Calculated properties

According to r2SCAN+rVV10, Ti5Al2C3(0001) on top of Sb2Te3(0001) has a shortest distance across of 2.63 Å and an interface dipole of 0.459 eV.
At the r2SCAN+rVV10 level, InN(10-10) on top of Ta3N5(110) shows a work of separation of 2.64 J/m², a shortest distance across of 2.07 Å and an interface dipole of -0.432 eV.
At the r2SCAN+rVV10 level, Pt(111) on top of Cu2ZnGeSe4(103), fit 2 (remark: this method failed a lab check: work of separation) shows a work of separation of 2.02 J/m².
At the r2SCAN with HSE06 band edges level, ZrSi2 in contact with AlGaSb2(001) (remark: this method failed a lab check: a barrier's change between two contacts on one III–V crystal; this method failed a lab check: a barrier's change between two nitrides or other such compounds on Si or Ge) shows an electron barrier of 0.371 eV and a hole barrier of 0.477 eV.
According to r2SCAN+rVV10, Si3Ge(210) [diamond structure (310)] on top of Ge(100), fit 4 has a work of separation of 1.80 J/m², a shortest distance across of 2.38 Å and an interface dipole of 0.241 eV.
At the r2SCAN+rVV10 level, a film of In(101) on X1 oxyorthosilicate-type La2SiO5(100) shows a spacing of 2.78 Å.
According to r2SCAN+rVV10 with HSE06 band edges, the WSe2/PtS2 vdW heterojunction (remark: this method failed a lab check: barrier for holes) has a hole barrier from the lower sheet into the upper of -1.63 eV.
At the r2SCAN+rVV10 level, Pbcn W2C(010) on 4H SiC(10-10) shows a shortest distance across of 1.86 Å and an interface dipole of -0.359 eV.
According to r2SCAN+rVV10, Co2FeSi(110) on top of Ag(110) has a work of separation of 2.56 J/m², a shortest distance across of 2.63 Å and a contact potential of 0.591 eV.
At the r2SCAN+rVV10 level, I4/mmm TiAl3(001) on F-43m NbFeSb(100) (remark: this method failed a lab check: work of separation) shows a work of separation of 3.48 J/m².
According to r2SCAN, MgTe4Zn3 (#121) (remark: the crystal is unstable) has an energy given off on taking up solid Mg of 1.02 eV per Mg atom.
At the r2SCAN level, the Al(Ba) alloy at 900 K shows a free energy of segregation to grain boundaries of -2.14 eV, a segregation energy at the deepest site of -3.55 eV and a volume added per dissolved atom of 32.8 Å³.
At the r2SCAN+rVV10 with HSE06 band edges level, the KNdTe2(0001)/ScNbO4(010) heterojunction (remark: 4f levels left out) shows a valence offset (film less substrate) of 4.70 eV and a conduction offset (film less substrate) of 1.15 eV.
According to r2SCAN+rVV10, Ti5Te4(110) on top of ZrS(001) has a work of separation of 0.738 J/m², a shortest distance across of 2.54 Å and a contact potential of 0.361 eV.
According to r2SCAN+rVV10, R-3m Bi2Te3(0001) on P42/mnm MgF2(100) has a work of separation of 0.159 J/m², a shortest distance across of 3.21 Å and an interface dipole of 0.0283 eV.
According to r2SCAN+rVV10, P-62m TaN(10-10) on R-3m Bi3Se4(0001), fit 2 has a work of separation of 2.39 J/m², a shortest distance across of 2.41 Å and a contact potential of -0.00874 eV.
According to r2SCAN+rVV10, Fm-3m Mg2Si(111) on P63/mmc MoTe2(0001) has a work of separation of 0.397 J/m², a shortest distance across of 3.00 Å and an interface dipole of -0.590 eV.
At the r2SCAN+rVV10 level, P-31m Ta2N(0001) on Im-3m W(111), fit 3 shows a work of separation of 5.08 J/m², a shortest distance across of 2.53 Å and a contact potential of 0.804 eV.
According to r2SCAN+rVV10, Cu(111) on top of TaN(11-20) (P-6m2) has a work of separation of 3.05 J/m², a shortest distance across of 2.02 Å and a contact potential of 0.303 eV.
According to HSE06 + SOC, InAs0.25P0.75/In0.875Ga0.125As0.5P0.5 on InAs0.25P0.75(001) has an electron barrier from the first layer into the second of -0.112 eV, a hole barrier from the first layer into the second of -0.114 eV, a calculated first layer's gap of 1.08 eV and a calculated second layer's gap of 0.855 eV.
At the a dielectric-dependent hybrid + SOC level, the LaInO3/BaZrO3 heterojunction on a (001) LaInO3 substrate shows a hole barrier from the first layer into the second of 0.489 eV, a calculated first layer's gap of 4.78 eV and a calculated second layer's gap of 5.27 eV.
At the r2SCAN+rVV10 with HSE06 band edges level, a film of Mo(110) on scheelite-type CaWO4(001) shows an electron barrier of 1.32 eV.
At the r2SCAN+rVV10 level, cubic CdS(111)A on top of rhombohedral Ga2O3(0001) shows a work of separation of 1.01 J/m², a shortest distance across of 2.29 Å and an interface dipole of -0.716 eV.
According to r2SCAN+rVV10, Ba3In2O6(001) on top of LaSeF(10-10) has a work of separation of 0.963 J/m², a shortest distance across of 2.32 Å and an interface dipole of -1.28 eV.